DFT results

scandium gallium aluminum oxide (ScGa₂AlO₆) in R3, uniaxial ε_[0001] = +2.4%, ε⊥ = 0 / PBE / hole mass (harmonic mean over directions): 2.232 m_e